At the DFT-HSE06 level, MnCs2Te2 (space group Ibam) shows a calculated band gap of 3.2 eV.
At the DFT-r2SCAN level, Mg2TeO5 (space group Cmcm) (temperature: 300) shows a lattice thermal conductivity in its best direction at 300 K by the Boltzmann equation in r2SCAN of 7.77 W/(m K), a mean lattice thermal conductivity with one isotope of each element at 300 K by the Boltzmann equation in r2SCAN of 7.08 W/(m K), a share of the heat-carrying phonons' scattering that is by four-phonon collisions at 300 K by the Boltzmann equation in r2SCAN of 11.7 %, a free path beyond which half of the heat is carried at 300 K by the Boltzmann equation in r2SCAN of 55.6 nm, a lattice thermal conductivity along a at 300 K by the Boltzmann equation in r2SCAN of 7.56 W/(m K) and a lattice thermal conductivity along b at 300 K by the Boltzmann equation in r2SCAN of 5.78 W/(m K).
At the DFT-HSE06 level, PtLi2O2 (space group Immm) shows a calculated band gap of 3.6 eV.
At the optB86b-vdW level, CuBC4N4 (space group P-43m) shows a density of 1.88 g/cm³ and an energy above competing phases of 507 meV/atom. As measured, it has a density of 1.94 g/cm³ (experimental density, not X-ray).
At the Boltzmann equation in r2SCAN+U level, SrZnCrP2O8 (space group P-1) (remark: without scattering by spins) shows a ratio of the best direction's lattice thermal conductivity to the worst's at 300 K by the Boltzmann equation in r2SCAN+U of 1.59, a lattice thermal conductivity in r2SCAN+U at 300 K in the worst direction of 1.40 W/(m K) and a mean lattice thermal conductivity at 300 K by the Boltzmann equation in r2SCAN+U of 1.86 W/(m K).
According to DFT-r2SCAN, the (001) surface of Rb3GaO3 (space group C2/m) has a surface energy of 0.5 J/m².
According to DFT-r2SCAN, Ca2LuRuO6 (space group P21/c) has a density of 6.04 g/cm³, an energy above competing phases of -9 meV/atom and a cohesive energy of 5.93 eV/atom.
At the DFT-r2SCAN level, Al5Co6Mn (space group Cmmm) shows a bulk modulus of 178 GPa.
At the r2SCAN, from the elastic constants level, wolframite-type NbScO4 shows a longitudinal sound speed of a polycrystal of 7.53 km/s, a shear sound speed of a polycrystal of 3.79 km/s and a Debye temperature from the elastic constants of 552 K.
At the DFT-r2SCAN level, SrCo2Ga3 (space group P6/mmm) shows a largest atomic moment of 1.40 μB, a magnetisation of 0.00 T, a size of the spin polarisation at Fermi level of 0.00 % and a lead of parallel spins over the best other order of -77 meV per magnetic atom.
According to Boltzmann equation in r2SCAN+U, NbCoLaCaO6 (space group Pc) has a share of the lattice thermal conductivity that is tunnelling between modes at 300 K by the Boltzmann equation in r2SCAN+U of 18.21 % and a mean width of the phonons, as a share of their frequency, at 300 K by the Boltzmann equation in r2SCAN+U of 3.04 %.
According to r2SCAN+rVV10, orthorhombic SiP2 (space group Pbam) has a shear modulus of 19 GPa and a Young's modulus of 45 GPa.
At the DFT-r2SCAN level, RhScSi2(112) (space group Pnma) shows a work function of 4.3 eV.
According to DFT-r2SCAN, In5Hg4Te (space group C2/m) has a shear modulus of 8 GPa and a Young's modulus of 23 GPa.
According to DFT-r2SCAN, olivine-type Al2MgS4 has an electronic permittivity by r2SCAN of 4.96.
According to r2SCAN+rVV10, GeSe2(10-17) (space group R-3m) has a surface energy of 0.2 J/m².
According to HSEsol, CuPt-ordered AlGaAs2 has a calculated band gap of 1.7 eV.
At the Boltzmann equation in r2SCAN+U level, NiO (space group Fm-3m) (temperature: 300) shows a mean width of the phonons, as a share of their frequency, at 300 K by the Boltzmann equation in r2SCAN+U of 1.29 % and a share of the lattice thermal conductivity that is tunnelling between modes at 300 K by the Boltzmann equation in r2SCAN+U of 0.33 %.
According to Boltzmann equation in r2SCAN+rVV10, Cd3BeTe4 (space group I-42m) (temperature: 300, grain: 20) has a mean lattice thermal conductivity at 300 K by the Boltzmann equation in r2SCAN of 4.07 W/(m K), a lattice thermal conductivity in its worst direction at 300 K by the Boltzmann equation in r2SCAN of 3.51 W/(m K), a ratio of the best direction's lattice thermal conductivity to the worst's at 300 K by the Boltzmann equation in r2SCAN of 1.24, a mean width of the phonons, as a share of their frequency, at 300 K by the Boltzmann equation in r2SCAN of 1.18 %, a share of the lattice thermal conductivity that is tunnelling between modes at 300 K by the Boltzmann equation in r2SCAN of 1.95 % and a mean lattice thermal conductivity in r2SCAN with dispersion forces at 300 K in grains of 20 nm of 1.14 W/(m K).
According to PBEsol, harmonic, stannite-type SnCdCu2S4 (element: Sn) has a lowest optical phonon at Γ (negative if imaginary) by PBEsol of 60 cm⁻¹, a highest phonon at Γ without the LO shift by PBEsol of 339 cm⁻¹, a lowest phonon among the waves that double the cell (negative if imaginary) by PBEsol of 45 cm⁻¹, a most imaginary phonon (negative, or 0 if there is none) by PBEsol of 0 cm⁻¹, a top of the phonon spectrum by PBEsol of 347 cm⁻¹ and a mean phonon frequency by PBEsol of 188 cm⁻¹.
According to AMSET without the carriers' screening of phonons (r2SCAN's bands fitted to HSE06's, with spin-orbit coupling), ZnInGaO4 (space group R3m) has a share of polar phonons in the pure crystal's scattering of electrons at 900 K of 98 %, a ratio of the best axis's peak power factor with electrons at 900 K by AMSET to the worst axis's at that doping of 1.0, a peak power factor with electrons at 900 K by AMSET along the best axis of 2.9 μW/(cm K²), a conductivity with 10¹⁹ electrons per cm³ at 900 K by AMSET of 32 S/cm and a mobility with 10¹⁹ electrons per cm³ at 900 K by AMSET of 20 cm²/(V s).
At the DFT-r2SCAN level, Cu4CaP2(211) (space group P42/mnm) shows a work function of 4.1 eV.
According to DFT-r2SCAN, the (0001) surface of YHf3N4 (space group R-3m) has a surface energy of 2.2 J/m².
At the DFT-r2SCAN level, D03 WTa3(331) shows a surface energy of 3.0 J/m².